We ran rev-vdW-DF2 on solid Ga(dmap)2(Me) (molecular crystal, space group P-1, 2 formula units per primitive cell) (remark: this method missed its lab check on differences between like compounds; this functional's sublimation energies depend on the pseudopotentials) and found that its static sublimation energy (no vibrations) is 108.3 kJ/mol, its sublimation enthalpy at 298 K is 103.4 kJ/mol, its energy to separate the crystal into unrelaxed molecules is 110.0 kJ/mol and its energy change of a free molecule on relaxing from its shape in the crystal is -1.7 kJ/mol.

When interstitial K in monoclinic Ga2O3 is calculated with r²SCAN, the Bader charge of the K atom (defect charge +1) is 0.77 e.

We ran rev-vdW-DF2 on subsurface C interstitial at the Si-terminated Mo3Si(110) surface (1.5 C atoms/nm², most stable site 2.15 to 4.3 Å deep) and found that its largest displacement of a host atom is 0.71 Å and its strain energy of the host lattice is 1.95 eV.

We ran r2SCAN on HSE06 geometries on a silicon–nitrogen divacancy in β-Si3N4 (charge 0, spin 1/2, on the N site with 3 Si at a mean 1.73 Å, about Cs symmetry, nucleus: Si with 4 N at 1.70 to 1.77 Å, 3.41 Å from the atom with the most spin, mean of 2 alike) and found that its net spin on the atom (in its Voronoi cell) is 0.000 electrons.

We ran rev-vdW-DF2 on TaI3* + NH3* formation from Ta(NH3)I3* on the (10-11) plane of ε-TaN with a terminating N layer (remark: this method missed its lab check; only an estimate, as no saddle converged) and found that its activation barrier from the adsorbed reactant is 0.65 eV.

We ran scalar-relativistic ωB97M-V on an isolated neutral B–Ir atom pair (lowest electronic state found, relative to the separate atoms) (remark: not checked against measurements; lacks spin-orbit coupling, which matters here) and found that its interaction energy (0.7 Å apart) is 192.9 eV, its interaction energy (0.8 Å apart) is 112.6 eV, its interaction energy (0.9 Å apart) is 64.63 eV, its interaction energy (1 Å apart) is 35.60 eV, its interaction energy (1.1 Å apart) is 18.39 eV and its interaction energy (1.2 Å apart) is 8.074 eV.

We ran optB88-vdW//rev-vdW-DF2 on BHBr(ads) → BBr(ads) + H(ads) on the Mo(321) surface (remark: not checked against measurements) and found that its reaction energy (each species adsorbed separately) is -0.69 eV.

When Ga in place of one Ru atom 3.0 Å below the Ru(10-10) surface is calculated with RPBE on rescaled rev-vdW-DF2 geometries (remark: the same calculation in rev-vdW-DF2 missed its lab check on pure metals), the substitution energy (Ga taken from gaseous GaH3 minus 3/2 H2, Ru returned to solid Ru) is -1.06 eV and the segregation energy (from the like site 4.6 Å deep, negative if this site is favored) is 0.11 eV.